crystal	system	functional	remark	result
interstitial N at the metastable form of the coincidence interface of IrAl(110) with O-terminated α-quartz SiO2(0001)	lowest-energy site, one solute atom per 1.27 nm², 10:6 surface unit cell match, twist angle 0°, SiO₂ strain 1.4% and -0.6%	r2SCAN	an idealized interface, with no sites tried inside the SiO2; the partner has distorted; the clean interface may be only metastable; the host has moments that may be an artifact	distance from the N solute to the nearest Ir atom 1.84 Å; Bader charge of the N solute -0.77 e; Voronoi volume of the N solute 15.6 Å³
low-density non-crystalline InGaZnO₄ (mass density 4.75 g/cm³)	O atom (bonded to 2 In and 1 Zn at 1.90 to 2.09 Å), pristine structure from quench run 7	HSE06 on r2SCAN geometries	such values missed their lab check; a learned potential made the glass	¹⁷O quadrupole coupling constant (C_Q) 5.04 MHz
WSi₂	surface step with line direction [1-11] on the (110) plane, C11b structure, unreconstructed, one layer high, from the vicinal (2 1 -1) surface with terraces 5.9 Å wide, second lowest-energy edge termination in PBEsol at midway chemical potentials, whose least coordinated atom is Si with 5 neighbours, with 1 more Si atom per period than the crystal and its terraces would have	PBEsol	such dipoles came out smaller than the few measured ones	dipole moment per step-edge period μ_step (positive for a work function decrease) -0.528 D
β-Si₃N₄(0001) terminated with 6.0 NH₂ and 6.0 NH groups per nm²	reaction N-HfCl(NH2)2* + NH3 → N-Hf(NH2)3* + HCl (co-reactant's ligand exchange; following N-H* + HfCl4 → N-HfCl3* + HCl and then N-HfCl3* + NH3 → N-HfCl2(NH2)* + HCl and then N-HfCl2(NH2)* + NH3 → N-HfCl(NH2)2* + HCl; the grafted Hf is bonded to one N and three NH2 of the surface), in-plane supercell area 1.50 nm²	HSE06-D3(BJ)//r2SCAN+rVV10	r2SCAN+rVV10 missed its lab check on barriers	activation barrier from the adsorbed state 0.90 eV; saddle-point energy relative to the separated reactants 0.41 eV; E_a,rev (from an intermediate) 0.91 eV; energetic span δE, max(E_j − E_i) with state j after state i, desorption included 2.14 eV
gas-phase dissociation GaMe(NMe2) → Ga(NMe2) + CH3	-	ωB97M-V//ωB97X-D3(BJ)	not checked against measurements	dissociation energy at 0 K 1.07 eV
ZrO₂ in the tetragonal P42/nmc phase with 6.25% cerium substitution on the cation sublattice	-3% biaxial strain relative to the polar phase's (001) plane, lowest-energy orientation for this phase, one Zr₃₀Ce₂O₆₄ SQS cell	HSE06 on r2SCAN+rVV10 geometries	the same calculation in r2SCAN+rVV10 missed its lab check	energy relative to the polar orthorhombic Pca2_1 film -17.1 meV per formula unit
clean (0001) surface of ruthenium	trimethylaluminium adsorbed on a full inhibitor layer of (dimethylamino)trimethylsilane (bound by SiMe3(NMe2) → SiC5H14N* + ½ H2; 1.9 per nm²), in-plane cell area 1.57 nm²	transition-state theory on rev-vdW-DF2//r2SCAN+rVV10	not checked against measurements; the inhibitors move aside, over an unknown barrier; with estimated vibrations	molecular desorption activation energy from the local Arrhenius slope at 250 °C 0.64 eV; lg(k_des/s⁻¹), molecular desorption, T = 150 °C 10.9; lg(k_des/s⁻¹), molecular desorption, T = 250 °C 12.3
Ga₂O₃ (amorphous)	interstitial H (charge 0; as unbonded H; nearest metals Ga at 2.6 Å, Ga at 2.9 Å, Ga at 2.9 Å, Ga at 2.9 Å and Ga at 3.0 Å)	HSE06 on r2SCAN geometries	not checked against measurements; a learned potential made the glass; the structure isn't a minimum in HSE06; this form is never the stable one in HSE06	standard deviation of the full EPR spectrum due to In, Ga and H hyperfine splittings 24.9 mT; rms width of the whole ESR spectrum from In, Ga and H hyperfine coupling with the dominant nucleus omitted 1.9 mT; effective fraction of the ~180-atom cell over which the spin is delocalised (participation ratio) 0.011
reaction HCl* → Cl* + H* on Si-terminated tetragonal MoSi2(112) precovered with 4.8 Si per nm²	slab cell with a surface area of 1.24 nm²	harmonic transition-state theory on r2SCAN+rVV10//rev-vdW-DF2	the same calculation in rev-vdW-DF2 missed its lab check on clean surfaces' barriers	log10 of the forward rate constant in s⁻¹ at 200 °C 10.1; log10 of the forward rate constant in s⁻¹ at 300 °C 10.4; log10 of the forward rate constant in s⁻¹ at 400 °C 10.6; common logarithm of the reaction probability per molecule striking the surface from the gas at 300 °C -0.7
the aqueous equilibrium [TiO(HPO4)(H2O)4] ⇌ [Ti(HPO4)(OH)3(H2O)2]⁻ + H⁺	ligand, in any protonation state: phosphate	r2SCAN-D4/SMD//B3LYP-D4 with no outer waters and a literature proton hydration energy	the same calculation in ωB97M-V/SMD missed its lab check; the method's mean absolute error on like measurements is 4.0 log units	pKa (25 °C) -1.5
Rh(111) + 5.4 H/nm² (adsorbed on the bare surface)	0.75 nm² slab cell	r2SCAN+rVV10	its electronic state is in doubt; r2SCAN+rVV10's magnetism here may be an artefact	avg. Bader partial charge prior to modification, surface Rh binding 1 added H -0.05 e; mean QTAIM (Bader) atomic charge of surface Rh in the modified surface, 1 added H attached 0.02 e; average initial length of the Rh–Rh back bonds left unbroken by the modification, for surface Rh atoms that bond to 1 added H 2.668 Å; mean Rh–Rh back-bond length after modification, intact back bonds of surface Rh bonded to 1 added H 2.673 Å
the reactant complex of the gas-phase reaction Ru(C2H5)Cp(CO)2 + C6H5OH → Ru(OC6H5)(C2H5)(CO)2 + CpH	singlet; second reactant: a molecular model of a phenolic hydroxyl; surface modeled: an oxidised carbon mask, or a resist	ωB97X-D3(BJ)	-	S − ΣS(free reactants) at 298 K, 1 bar -178.3 J/(mol K); Σq_Hirshfeld (atoms of reactant 1) -0.02 e
Pd_4 on clean β-Mo₂N(001)	lowest-lying isomer found, unreacted with the support	r2SCAN+rVV10	this method missed its lab check; the slab's magnetism may be an artefact	per-atom dissociation energy of the supported cluster into isolated adatoms -0.03 eV; detachment energy of one atom to an isolated adatom 0.39 eV; E_bind per atom, free-atom reference (positive = stable) 4.36 eV
pristine molybdenum (110) substrate	C atom (in CH3Al; bonded to 3 H and Al) of reacted AlHMe2 (split into CH3Al (on Mo), H (on Mo) and CH3 (on Mo)), coverage = 0.89/nm2	r2SCAN on r2SCAN+rVV10 geometries	other products may be lower	Bader effective charge of carbon in the ground state -0.76 e
the aqueous cleavage of the Si-Si bond of SiH2(OH)-SiH(SiH3)2 (a cluster model of silicon) by HF	3 further explicit waters, etchant at 1 mol/L, associative path	ωB97M-V/SMD//B3LYP-D4	this method missed its lab check	G_rel of the product complex (25 °C, reference: infinitely separated reactants) -90.9 kJ mol⁻¹
hexagonal La₂O₃	Hᵢ–Hᵢ center, charge +2, at a 4-fold site of O, C1 but nearly Cs symmetry, local vibrational mode: the 3rd highest of 6, a bend or wag of H across its bond to O	r2SCAN	-	vibrational frequency in the harmonic approximation 1198 cm⁻¹; wavenumber ν̃ in the harmonic approximation for ²H on both H sites of the defect 855 cm⁻¹